1. Pu3Fe2N6 (space group I4/mmm, #139): r²SCAN formation energy -1.00 eV atom⁻¹
2. Al2Ir2Mn2VTa (space group P-4m2, #115): r²SCAN formation energy -0.59 eV atom⁻¹
3. Ir11Mg6B6 (space group Pmmm, #47): r²SCAN formation energy -0.52 eV atom⁻¹
4. Ga4In5Cs3 (space group I-4m2, #119): r²SCAN formation energy -0.26 eV atom⁻¹
5. LaAg2Sn2 (space group I4/mmm): r²SCAN formation energy -0.47 eV atom⁻¹
6. Ni21Zr8 (space group P-1, #2): r²SCAN formation energy -0.41 eV atom⁻¹
7. Nb2GaTe4 (space group C2/m, #12): r²SCAN+rVV10 formation energy -0.44 eV atom⁻¹
8. AuNiY2C (space group P4/mmm, #123): r²SCAN formation energy -0.62 eV atom⁻¹